Simulation summary

According to HSE06 hybrid DFT, an unsaturated bond on a Si atom bonded to three other Si atoms, close to the interface of HfO₂ on Si(001) (0.7 Å into the Si from interface 2, the lower (001) face of Si against HfO2, total charge 0, reaction: Si-H + NH3 → Si-NH2 + H2) (remark: one path at one site in one model; an end point may not be fully relaxed; the products have a lower arrangement; not checked against measurements) has an EFS relative to isolated neutral passivated site + NH₃(g) of -0.37 eV.